Q: What does PBEsol on HSE06 geometries give for palladium replacing magnesium in magnesium monoxide (space group No. 225) (charge 0, spin 1, about Oh symmetry, nucleus: Mg with 6 O at 2.10 to 2.11 Å, 2.98 Å from the atom with the most spin, mean of 12 alike) (remark: the isotropic part lacks core polarization)?
A: The A_iso(²⁵Mg) is 0.40 MHz and the anisotropic ²⁵Mg hyperfine coupling constant b (A∥ = a + 2b) is -0.12 MHz.